First-principles data

DFT-PBEsol predicts that in-plane diffusion of Ti in the Σ = 7 (321)[-111] symmetric tilt grain boundary of Al (fcc) (remark: the same calculation in r2SCAN missed its lab check) has a migration barrier of the Ti interstitial or interstitialcy (along [-111]) of 1.17 eV and a migration barrier of the Ti interstitial or interstitialcy (along [1-45]) of 1.17 eV.